Simulation summary

crystal & symmetry & theory & result \\
\hline
Ba2AcAlO5 & I4/mcm & HSE06 & calculated bandgap energy 4.96 eV \\
Lu2ZnSe4 & P-3m1 & r2SCAN+rVV10 & magnetic moment 0.00 μB per atom \\